DFT results

r2SCAN predicts that ZrTiSi2 [Pmm2] has a formation energy of -0.52 eV per atom. HSE06 predicts that Ga$_3$Al$_3$P$_4$N$_2$ [P3m1] ((11$\bar{2}$0)-plane biaxial strain: -3.6%) has a strain normal to the (11-20) plane of 2.716 %. OFR2 gives LaPd6Bi [P4/mmm] a theoretical band gap of 0.00 eV. r2SCAN gives intermetallic ScPdGa [P$\bar{6}$m2] a density of states within about 0.2 eV of the Fermi level of 0.550 states/eV per atom, a mean Fermi velocity of 4.654 10⁵ m/s, a shear modulus (Hill average) of 41.14 GPa, a Young's modulus (Hill average) of 109.8 GPa, an energy relative to the Pnma structure of 49.40 meV/atom and a Poisson's ratio (Hill average) of 0.334.